First-principles data

compound; system; functional; remark; result
gaseous BH3(SMe2)⁺; doublet, cation of: (dimethyl sulfide)trihydridoboron; ωB97X-D3(BJ); -; E_ZPE 2.862 eV
c-Si; substitutional Al adjacent to substitutional Al (Al_Si–Al_Si), charge -1, spin 1/2, about D3d symmetry, nucleus: Si with 4 Si at 2.34 to 2.36 Å, 3.89 Å from the atom with the most spin, mean of 12 alike; r2SCAN on HSE06 geometries; the isotropic part lacks core polarization; "isotropic hyperfine constant a(²⁹Si) 1.03 MHz; ²⁹Si dipolar hyperfine coupling T (A∥ = a_iso + 2T) 0.15 MHz"